Simulation summary

According to r2SCAN + Boltzmann transport with a constant mean free path, filled skutterudite Ru4LaP12 (r2SCAN-relaxed structure) (remark: not checked against measurements) has a relative resistivity change in a transverse magnetic field (orbital effect, averaged over three axes, B times mean free path of 100 T nm) of 0.92 %, a relative resistivity change in a transverse magnetic field (orbital effect, averaged over three axes, B times mean free path of 1000 T nm) of 29 %, a longitudinal orbital MR ratio [ρ(B) − ρ(0)]/ρ(0) at Bℓ = 100 T nm, three-axis mean of 0.49 % and a longitudinal orbital MR ratio [ρ(B) − ρ(0)]/ρ(0) at Bℓ = 1000 T nm, three-axis mean of 15 %. At the r2SCAN + Boltzmann transport with a constant mean free path level, Sn2Ir (#225) (r2SCAN-relaxed structure) (remark: not checked against measurements) shows a relative resistivity change in a transverse magnetic field (orbital effect, averaged over three axes, B times mean free path of 100 T nm) of 1.3 %, a relative resistivity change in a transverse magnetic field (orbital effect, averaged over three axes, B times mean free path of 1000 T nm) of 23 %, a longitudinal orbital MR ratio [ρ(B) − ρ(0)]/ρ(0) at Bℓ = 100 T nm, three-axis mean of 1.1 % and a longitudinal orbital MR ratio [ρ(B) − ρ(0)]/ρ(0) at Bℓ = 1000 T nm, three-axis mean of 20 %.